Simulation summary

| Formula | Symmetry | System | Functional | Remark | Principal value of A(⁵⁵Mn) with the smallest absolute value [MHz] | Manganese-55 hyperfine tensor eigenvalue with the second-largest absolute value [MHz] | A(⁵⁵Mn) principal value of largest magnitude [MHz] | Core-polarisation part of the ⁵⁵Mn Fermi contact term [MHz] |
|---|---|---|---|---|---|---|---|---|
| 4H-SiC | P6$_{3}$mc | manganese atom occupying a silicon lattice site ($\mathrm{Mn_{Si}}$), 4H polytype, charge -1, spin 2, on the quasi-cubic site of Si, about Cs symmetry, nucleus: Mn with 4 C at 2.01 to 2.04 Å, part of the defect and with the most spin | HSE06 | transition-metal guests' couplings missed their lab check; the orbital term is left out, and may be large | -39.2 | -67.9 | -115 | -233 |
| Si | - | substitutional manganese ($\mathrm{Mn_{Si}}$), charge -1, spin 2, about Cs symmetry, nucleus: Mn with 4 Si at 2.43 to 2.47 Å, part of the defect and with the most spin | HSE06 | transition-metal guests' couplings missed their lab check; may be spin-contaminated; the orbital term is left out, and may be large | -32.5 | -38.6 | -69.3 | -257 |